Calculated properties

r2SCAN run on MgSe4Zn3 [P-43m], Re_Mg center, ordered phase of the alloy finished: closest rhenium–selenium distance, charge state 0 = 2.56 Å, magnitude of the Re displacement from its lattice site for defect charge 0 = 0.01 Å